Simulation summary

Within DFT-r2SCAN, a complex of a Si-for-Zr substitution and a Si-for-Zr substitution in m-ZrO$_{2}$ (lowest-energy configuration for each charge state) (remark: not checked against measurements) is found to have a V$_{rel}$ (q = 0) of -6.6 Å3, a strain derivative of the formation energy in charge state 0 under tensile biaxial strain in the (001) plane of 390 meV/% and a strain coefficient of the formation energy for uniaxial stress along [100], tension positive, charge state q = 0 of 115 meV/%.
A complex of a C-for-O substitution and a Ta-for-Hf substitution in m-HfO$_{2}$ (charge 0, spin 1/2, on the O site with 4 Hf at a mean 2.20 Å, about C1 symmetry, nucleus: Hf with 6 O at 2.03 to 2.25 Å and 1 C at 2.34 Å, 2.34 Å from the atom with the most spin) was studied in PBEsol on HSE06 geometries (remark: this charge is never the stable one), where its Voronoi spin population of the atom equals 0.068 electrons.
amorphous indium zinc oxide (1:2 In:Zn) with one O replaced by F (at the position of a host O atom formerly bound to Zn (1.86 Å), Zn (1.90 Å) and Zn (1.90 Å)) was studied in HSE06 (relaxed in HSE06) (remark: a learned potential made the glass; not checked against measurements; one site in one model), where its Fermi level, counted upwards from the conduction band minimum, at which the ion takes two electrons and parts into a neutral O vacancy and a distant ion (charge +1) equals 0.42 eV.
Within DFT-PBEsol, the band of the rock of CH3 bonded to Si (mixed with the antisymmetric Si-C stretch of CH3 bonded to Si; the 2nd highest in wavenumber of 3 such; 2 modes per cell) at the reacting site after the step SiMe3(NMe2) → SiMe3* + NMe2* on bare β-Ga2O3(010) (1.4 nm² cell) (remark: not checked against measurements; the product may have lower forms) is found to have an IR intensity per cell with the field normal to the surface of 4.0 km/mol.
Within r2SCAN+rVV10, the reaction O-ZrCl(OH)2* + H2O → O-Zr(OH)3* + HCl (co-reactant's ligand exchange; following O-H* + ZrCl4 → O-ZrCl3* + HCl and then O-ZrCl3* + H2O → O-ZrCl2(OH)* + HCl and then O-ZrCl2(OH)* + H2O → O-ZrCl(OH)2* + HCl; the grafted Zr is bonded to one O and one OH of the surface) on SiO$_{2}$(101) (α-cristobalite, 4.9 single silanols/nm²) (simulation box cross-sectional area: 1.63 nm2) (remark: the saddle may be that of another motion) is found to have a saddle-point distance R(H···Cl) of the bond formed in the reaction of 1.34 Å, a saddle-point distance R(Zr···O) of the bond formed in the reaction of 1.99 Å, a saddle-point distance R(O···H) of the bond broken in the reaction of 1.60 Å and a saddle-point distance R(Zr···Cl) of the bond broken in the reaction of 3.68 Å.
Within harmonic transition-state theory on r2SCAN+rVV10//rev-vdW-DF2, reaction of adsorbed hfac with adsorbed O to give CF$_{3}$C(O)CC(CF$_{3}$)O* and OH* on Ir(100) (hfac: hexafluoroacetylacetonate) (remark: the same calculation in rev-vdW-DF2 missed its lab check on barriers; the barrier may be too low, as DFT didn't follow the whole path) is found to have a base-10 logarithm of the per-site forward rate constant in s⁻¹ at 200 °C and unit coverages of 3.9, a base-10 logarithm of the per-site forward rate constant in s⁻¹ at 300 °C and unit coverages of 5.5, a base-10 logarithm of the per-site forward rate constant in s⁻¹ at 400 °C and unit coverages of 6.6 and a log₁₀(k_−1/s⁻¹), reverse step, per site with θ = 1 for each reacting adsorbate, T = 300 °C of 1.7.
A Bi-for-Si substitution in sinoite (Si$_{2}$N$_{2}$O) (total magnetization (μB): 1 for q = -2, 0 for q = -3, metastable minimum for q = -2) was studied in HISS (remark: it has rearranged away from the named sites; one charge is never the lowest (negative U); the same atoms are lower as another defect; this method missed its lab check), where its (2−/3−) CTL above the VBM equals 5.96 eV and its (2−/3−) CTL below the CBM equals 1.46 eV.
An O atom (bonded to 1 In and 2 Ga; 3.89 Å from the defect) at an O vacancy holding one H (charge -1; as H on metal; the missing O was bonded to 3 Ga; nearest metals Ga at 1.9 Å, Ga at 2.1 Å, Ga at 2.4 Å, Ga at 2.7 Å and Ga at 3.4 Å) in amorphous InGaO_x (In/Ga = 1/2) was studied in DFT-r2SCAN (remark: not checked against measurements; a learned potential made the glass; it may ionize in a larger cell; metals trap two of the electrons, and in HSE06 such forms are almost never as stable as charge +1; without the cell's charged background, about 0.2 eV higher per unit of positive charge; with the core hole its sign may differ), where its initial-state O 1s core-level binding energy shift relative to the O average in the defect-free film equals -0.72 eV and its initial-state contribution to the O 1s binding energy shift, referenced to the same atom with no defect present equals -0.40 eV.